Calculated properties

Within hybrid DFT (HSE06), Ge substituting for C (site 1 of 5) in SiC (P3m1) (1 in 35) is found to have a theoretical width of the largest electronic gap close to EF of 2.240 eV and a theoretical energy gap between occupied and unoccupied states of 2.240 eV. Experiment gives undoped SiC (phase not stated) a band gap of 3.26 eV.

Co substituting for Zn in ZnTe (P6422) (1 in 12) was studied in DFT (r2SCAN), where its total spin magnetic moment of the cell equals 3 μ_B and its highest spin moment of any atom equals 2.384 μ_B.